DFT results

Q: What does optB88-vdW//rev-vdW-DF2 give for a CH₃CH(CH₂)CH₃ overlayer on the Al/Cu-terminated θ-CuAl₂(101) surface (lateral cell area: 1.41 nm²) (remark: not checked against measurements; the surface itself rearranges; at best metastable in rev-vdW-DF2; may be far too high, as forms that rebuild the surface were set aside)?
A: The mean formation energy per adsorbate (6.4 per nm², against CH4(g) and H2(g)) is 2.92 eV.

Q: What does optB88-vdW//rev-vdW-DF2 give for an adlayer of atomic Cl on Rh(100) (1.16 nm² cell) (remark: lies above a mixture of thinner and denser layers in rev-vdW-DF2)?
A: The mean formation energy per adsorbate (11.2 per nm², against Cl2(g)) is -1.51 eV.

Task: estimate the RPBE//rev-vdW-DF2 result for NH₂ adlayer on Al-terminated D0_23 ZrAl₃(110) (lateral cell area: 1.47 nm²) (remark: not checked against measurements; the surface itself rearranges; may be far too high, as forms that rebuild the surface were set aside).
Answer: mean formation energy per adsorbate (12.2 per nm², against NH3(g) and H2(g)) -0.16 eV, mean formation energy per adsorbate (14.3 per nm², against NH3(g) and H2(g)) -0.02 eV and mean formation energy per adsorbate (16.3 per nm², against NH3(g) and H2(g)) 0.29 eV